Calculated properties

trigonal Ta2ZrC3 in P-3m1, Ta-site Ti, 1 out of 8 / rSCAN / density of states within about 0.4 eV of the Fermi level 0.261 states/eV per atom
orthorhombic Pt4Pd2Ge3 in Amm2 / DFT-PBE / density of states within about 0.4 eV of the Fermi level 0.234 states/eV per atom
trigonal PtTaSe4 in P-3m1, Pt-site Cr, 1 out of 4 / rev-vdW-DF2 / density of states within about 0.4 eV of the Fermi level 0.458 states/eV per atom / spin polarisation near the Fermi level 12.80 % / net spin moment of the cell 2.554 μB / largest spin moment on one atom 2.685 μB
Pt2PdNiSi4 in Pm, Cu substituting for Ni, 1 in 4 / DFT-r2SCAN / density of states within about 0.4 eV of the Fermi level 0.276 states/eV per atom
trigonal Sn2SiGe3 in P3m1 / PBE+D3(BJ) / density of states within about 0.4 eV of the Fermi level 0.081 states/eV per atom
NbS2, neutral Nb vacancy in a sheet, 36-atom cell / DFT-PBEsol / density of states within about 0.4 eV of the Fermi level 0.654 states/eV per atom
SnPtSe4 in P-3m1, In substituting for Sn, 1 in 4 / optB88-vdW / density of states within about 0.4 eV of the Fermi level 0.207 states/eV per atom
orthorhombic Al2Ca3Ge2 in Immm, neutral Ge self-interstitial, 35-atom simulation cell / DFT-PBE / density of states within about 0.4 eV of the Fermi level 0.336 states/eV per atom
CoNi3Si8 in Pm-3m / DFT (LDA) / density of states within about 0.4 eV of the Fermi level 0.200 states/eV per atom
cubic Al4Ni3Co in Im-3m / DFT-PBEsol / density of states within about 0.4 eV of the Fermi level 0.528 states/eV per atom / spin polarisation near the Fermi level -9.89 % / largest spin moment on one atom 0.520 μB
tetragonal ZrHfCo4Si4 in P4/mmm / DFT-PBEsol / density of states within about 0.4 eV of the Fermi level 0.563 states/eV per atom / shear modulus (Hill average) 116.1 GPa / Young's modulus (Hill average) 292.6 GPa / elastic constant C11 328.1 GPa / elastic constant C12 135.1 GPa / elastic constant C13 138.1 GPa
tetragonal NiFeB2 in I-4m2, neutral B vacancy (site 2 of 2), 32-atom simulation cell / DFT-PBEsol / density of states within about 0.4 eV of the Fermi level 0.498 states/eV per atom / spin polarisation near the Fermi level -35.76 % / net spin moment of the cell 9.573 μB / largest spin moment on one atom 1.628 μB
MoTaSe4, two-dimensional crystal / DFT-PBEsol (remark: doubtful) / density of states within about 0.4 eV of the Fermi level 0.509 states/eV per atom
NiAs-type NiBi in P63/mmc, (11-20) surface, 6.2 Å film / DFT-PBE / density of states within about 0.4 eV of the Fermi level 0.882 states/eV per atom
SiC in Cm, Al substituting for Si (site 5 of 5), 1 in 15 / DFT-r2SCAN / density of states within about 0.4 eV of the Fermi level 0.055 states/eV per atom
hexagonal PbPdCa in P-62m, Pd-site Au (next to 3 Ca and 6 Pb), 16.7% Au doping / DFT (LDA) / density of states within about 0.4 eV of the Fermi level 0.453 states/eV per atom
NaAgSc2Te2Se2 in P4/mmm / DFT-r2SCAN / density of states within about 0.4 eV of the Fermi level 0.246 states/eV per atom / energy of mixing from NaAgSc2Te4 and NaAgSc2Se4 in the P4/mmm structure 26.93 meV/atom
elemental silver / PW91 / density of states within about 0.4 eV of the Fermi level 0.285 states/eV per atom / shear modulus (Hill average) 27.70 GPa / Young's modulus (Hill average) 75.41 GPa / elastic constant C11 107.7 GPa / elastic constant C12 81.93 GPa / elastic constant C44 45.97 GPa; vs expt.: shear modulus = 28 GPa (approximate), Young's modulus = 81 GPa, C11 = 122 GPa (cubic, 298 K), C12 = 93.4 GPa (A1, single crystal, 298 K, adiabatic), C44 = 45.4 GPa (fcc, single crystal, 298 K, adiabatic)
cubic Rh2Y in Fd-3m, Y-site La, 25% La doping / LAK / density of states within about 0.4 eV of the Fermi level 0.610 states/eV per atom
trigonal ScGe2GaTe5 in P3m1 / DFT (LDA) / density of states within about 0.4 eV of the Fermi level 0.391 states/eV per atom
In4NSb3 in P-4m2, Cd substituting for In (next to 2 N), 6.25% Cd / DFT-PBEsol / density of states within about 0.4 eV of the Fermi level 0.234 states/eV per atom
trigonal Si3CGe2 in P3m1 / GFN1-xTB (tight binding) / density of states within about 0.4 eV of the Fermi level 0.108 states/eV per atom
monoclinic Ta4CN in P21/m / DFT (LDA) / density of states within about 0.4 eV of the Fermi level 0.366 states/eV per atom
orthorhombic Nb3W in Pmmm, -0.8% in-plane biaxial strain, (100)-oriented (pseudocubic {110}) / DFT-PBEsol / density of states within about 0.4 eV of the Fermi level 1.001 states/eV per atom